DFT results

According to r²SCAN, Nd<sub>3</sub>Si<sub>2</sub>O<sub>8</sub>Cl (space group C2/c) (600 K) has a percentage ratio of third-order to harmonic forces under classical thermal sampling of 20, a % of heat-carrying phonon scattering from 4ph processes of 21 and a tunnelling contribution as a percentage of thermal conductivity of 47.
According to r²SCAN, SrBiCuS<sub>3</sub> (space group Pnma) (remark: without LO-TO splitting) has an ω<sub>max</sub>(Γ) of 298 1/cm.